[DFT (r2SCAN)] wurtzite GaN in P63mc, Ca on Ga's site next to interstitial F, charge -1, C1 symmetry, local vibrational mode: the 9th highest of 9, in a phonon gap: fraction of the mode's kinetic energy localized on the defect's F atom = 0.21, mode KE fraction on one Ca (2.18 Å from defect F) = 0.10, fraction of the mode's kinetic energy on one N atom 2.27 Å from the defect F atom = 0.03, polar angle θ of the displacement relative to c (defect F) = 51 degrees
[DFT (r2SCAN)] zinc-blende indium phosphide in F-43m, C_{P}–P_{In} complex, charge -1, C3v symmetry, local vibrational mode: the 5th highest of 6, in a phonon gap: mode kinetic energy fraction on In at 2.34 Å from the defect C atom (2nd highest value among 3 such neighbors) = 0.04, fraction of the mode's kinetic energy on an In atom 2.34 Å from the defect's C (3rd largest fraction among 3 such atoms) = 0.04, mode kinetic energy fraction on the top contributor of 3 nearby In atoms = 0.02, fraction of the mode's kinetic energy on a nearby In atom (2nd largest contribution among 3 such atoms) = 0.02, fractional contribution of a nearby indium atom to the kinetic energy of the mode (3rd highest of 3 such contributions) = 0.02, vibration angle of the defect's P atom from a ⟨111⟩ direction = 1 degrees